Computed values

Crystal  Symmetry  Method  Result
CsMnInTe₃  C2/c, #15  r²SCAN+rVV10  energy above the ground-state hull 3 meV atom⁻¹; cohesive energy 3.20 eV/atom; D_calc 4.91 g/cm³; heat of formation with spin-orbit effects included -0.794 eV/atom
CsCl₂F  P4/mmm, #123  r²SCAN+rVV10  conduction-band density-of-states effective mass 1.6 m₀; effective conduction band density of states (300 K) 4.9e+19 cm^-3; gap to the next-higher conduction band 3.33 eV; m_h 2.7 m₀; valence band DOS mass 6.7 m₀; 300 K effective density of valence-band states N_V 4.3e+20 cm^-3
NiPtAl₂  P4/mmm, #123  r2SCAN meta-GGA  EFG tensor eigenvalue V_zz for Ni -0.02 ×10²¹ V/m²; EFG tensor eigenvalue V_zz for Al -0.12 ×10²¹ V/m²; asymmetry parameter η of the Al EFG tensor 0.00; magnitude of the Al quadrupole coupling constant 0.426 MHz; frequency of the uppermost Al NQR line 0.128 MHz
LiTlSn₂I₆  R3, #146  r²SCAN+rVV10  energy above the ground-state hull 48 meV atom⁻¹; cohesive energy 2.65 eV/atom; D_calc 5.08 g/cm³; heat of formation with spin-orbit effects included -0.657 eV/atom
La₃Ga₅  Cmcm, #63  r2SCAN meta-GGA  ρ × λ (worst axis) 52.9 ×10⁻¹⁶ Ω m²
Ag3Zn4Al4  P-1  r2SCAN meta-GGA  elastic stiffness C44 23.0 GPa; elastic stiffness C55 35.8 GPa; elastic stiffness C66 24.1 GPa; elastic stiffness C14 -1.0 GPa; elastic stiffness C15 10.1 GPa; elastic stiffness C16 3.7 GPa
ordered Mg₀.₅Zn₀.₅Se₀.₅S₀.₅  P3m1, #156  r2SCAN meta-GGA  Pugh's ratio B/G 2.63; compressional wave velocity 5.04 km/s; shear wave velocity 2.53 km/s; Debye-averaged speed of sound 2.84 km/s; Debye temp. 298 K; κ_min 0.70 W m⁻¹ K⁻¹
Ca₂Au₃Si  Cm, #8  r2SCAN meta-GGA  plasma energy ħω_p 3.59 eV; root-mean-square Fermi velocity 5.29 ×10⁵ m/s; product of electrical resistivity ρ and carrier mean free path λ 22.0 ×10⁻¹⁶ Ω m²; ω_p,min 3.14 eV; plasma frequency along the direction where it is highest 3.92 eV; best-axis ρλ 19.1 ×10⁻¹⁶ Ω m²
KAuI₃  P2₁/c, #14  r²SCAN+rVV10  elastic stiffness C11 18.9 GPa; elastic stiffness C12 13.8 GPa; elastic stiffness C13 6.5 GPa; elastic stiffness C22 20.4 GPa; elastic stiffness C23 7.2 GPa; elastic stiffness C33 33.9 GPa
Np(HF₂)F₄  C2/m, #12  r²SCAN+rVV10  separation of the two highest valence bands in the VBM spin channel 0.34 eV; energy separation between the spin-up and spin-down valence-band maxima 2.44 eV
Nb2Ni9Cu  P4/mmm  r2SCAN meta-GGA  plasma energy ħω_p 2.49 eV; root-mean-square Fermi velocity 2.47 ×10⁵ m/s; product of electrical resistivity ρ and carrier mean free path λ 24.6 ×10⁻¹⁶ Ω m²; ω_p,min 2.08 eV; plasma frequency along the direction where it is highest 2.68 eV; best-axis ρλ 21.3 ×10⁻¹⁶ Ω m²
CaGaF6  Fm-3m  r2SCAN meta-GGA  G 15.0 GPa; modulus of elasticity in tension 41.7 GPa; Poisson's ratio (μ) 0.38; D_calc 2.65 g/cm³; hydrostatic bulk modulus 60.4 GPa; universal anisotropy index A^U 18